DFT results

Calculations on GdCo3B2 in P6/mmm with r2SCAN yield a permittivity at 633 nm (ε1) of 0.06 and a permittivity at 633 nm (ε2) of 21.

Calculations on Y<sub>2</sub>Ni<sub>3</sub>Si<sub>2</sub> in C2/m with r2SCAN yield a permittivity at 633 nm (ε1) of -2.3 and a permittivity at 633 nm (ε2) of 17.

With r2SCAN, we obtain for HoPdAs in Pnma a permittivity at 633 nm (ε1) of 15 and a permittivity at 633 nm (ε2) of 18.

With r2SCAN, we obtain for LaMn<sub>2</sub>Rh<sub>3</sub> in P6/mmm a permittivity at 633 nm (ε1) of -5.9 and a permittivity at 633 nm (ε2) of 22.

Calculations on Sc<sub>3</sub>Rh<sub>4</sub>Ga<sub>2</sub> in P-3m1 with r2SCAN yield a permittivity at 633 nm (ε1) of 0.48 and a permittivity at 633 nm (ε2) of 23.

With r2SCAN, we obtain for La3Rh4Si4 in Immm a permittivity at 633 nm (ε1) of -0.63 and a permittivity at 633 nm (ε2) of 12.

Calculations on Hf<sub>2</sub>Si in P6<sub>3</sub>/mmc with r2SCAN yield a permittivity at 633 nm (ε1) of 2.8 and a permittivity at 633 nm (ε2) of 20.

Calculations on Sc<sub>3</sub>P<sub>2</sub>Se in I4/mmm with r2SCAN yield a permittivity at 633 nm (ε1) of 7.6 and a permittivity at 633 nm (ε2) of 7.8.

With r2SCAN, we obtain for Ta2CoB2 in Immm a permittivity at 633 nm (ε1) of 0.50 and a permittivity at 633 nm (ε2) of 18.

With r2SCAN, we obtain for CaRhPdGa<sub>2</sub> in I-4m2 a permittivity at 633 nm (ε1) of -6.1 and a permittivity at 633 nm (ε2) of 20.

With r2SCAN, we obtain for La<sub>3</sub>AgZn<sub>2</sub> in P4/mmm a permittivity at 633 nm (ε1) of -5.7 and a permittivity at 633 nm (ε2) of 17.

With r2SCAN, we obtain for Zr4InC2 in R-3m a permittivity at 633 nm (ε1) of 1.7 and a permittivity at 633 nm (ε2) of 19.